Calculated properties

Task: estimate the r²SCAN+rVV10 result for O-covered Ir(111) at a coverage of 23.6 O atoms/nm², starting from the clean surface (0.76 nm² cell) (remark: a rebuilt layer, which a real surface needn't reach; from a provisional projection; r2SCAN+rVV10's magnetism here may be an artefact).
Answer: initial mean ICOHP of intact Ir–Ir backbonds, surface Ir later bonded to 1 added O -1.42 eV and final-state average ICOHP of the unbroken back bonds to Ir of surface Ir atoms having 1 added O neighbours -1.58 eV